Computed values

AlN(10-10) slab, initially bare, with F surface coverage of 2.2 atoms per square nanometre, 0.93 nm² supercell by HSE06//r2SCAN+rVV10 → highest occupied state of the slab's upper half relative to the vacuum level -7.49 eV, conduction band edge of the slab's upper half on the absolute (vacuum) scale -5.29 eV
initially bare β-Si3N4(10-10), after adsorbing 1.5 Cl per nm², 1.32 nm² cell by r2SCAN+rVV10 (remark: a rebuilt layer, which a real surface needn't reach) → highest occupied state of the slab's upper half relative to the vacuum level -6.19 eV, conduction band edge of the slab's upper half on the absolute (vacuum) scale -5.12 eV